First-principles data

With r²SCAN+rVV10, we obtain for Tl2ZrBr4Cl2 (space group No. 12) a ΔHf of -1.52 eV per atom. Calculations on Ba2Sr13 (space group No. 2) with r²SCAN yield a 11 component of the elastic stiffness tensor in Voigt notation of 19.1 GPa, a 12 component of the elastic stiffness tensor in Voigt notation of 6.6 GPa, a 13 component of the elastic stiffness tensor in Voigt notation of 6.8 GPa, a 22 component of the elastic stiffness tensor in Voigt notation of 17.9 GPa, a 23 component of the elastic stiffness tensor in Voigt notation of 9.3 GPa and a 33 component of the elastic stiffness tensor in Voigt notation of 17.0 GPa. Calculations on Ba2AgZn3In4 (space group No. 115) with r²SCAN yield a L* (CIELAB colour) of 79, a CIE a* of 2, a CIE 1976 b* coordinate of 0.00 and a CIE 1976 a,b chroma of 2. With r²SCAN, we obtain for YFe5B2 (space group No. 71) an average volume of yttrium atoms by Bader partitioning of 13.8 Å3, an average volume of iron atoms by Bader partitioning of 11.9 Å3 and an average volume of boron atoms by Bader partitioning of 10.4 Å3. Calculations on Li2Ni3O6 (space group No. 2) with r²SCAN+U shifted to the HSE06 gap yield a refractive index at 589 nm for light polarized at 32° to b of 2.65, a refractive index for 589 nm light polarised at an angle of 28° to the a-axis of 3.12 and a refractive index (589 nm, 51° from c) of 3.24. With r²SCAN, we obtain for ScIr2Si2 (space group No. 129) an average interband ε₂ between 800 and 2500 nm of 34. Calculations on Ba3CePu2O9 (space group No. 164) with HSE06 yield a calculated VBM–CBM gap of 3.18 eV. With r²SCAN, we obtain for Ni9SbAs2 (space group No. 123) a net spin moment μS from a spin-orbit calculation of 3.44 μB per formula unit. With r²SCAN+U, we obtain for SrCrVO5 (space group No. 15) an average electron effective mass of 2.00 m0. With r²SCAN, we obtain for Sr3Ag3In8 (space group No. 71) a ρ × λ (worst axis) of 32.6 ×10⁻¹⁶ Ω m². Calculations on Bi3WO7 (space group No. 5) with r²SCAN+U yield a mass density of 9.38 g/cm3. With HSE06, we obtain for BaSrLaBiO6 (space group No. 7) a calculated minimum direct band gap of 3.95 eV, a calculated electronic band gap Eg with SOC included of 3.75 eV and a calculated SOC-corrected minimum direct gap of 3.98 eV.